Within DFT-PBEsol, Cu2TiAs2 in P-3m1 (remark: without LO-TO splitting) is found to have a highest-frequency Γ mode without LO–TO splitting of 237 1/cm.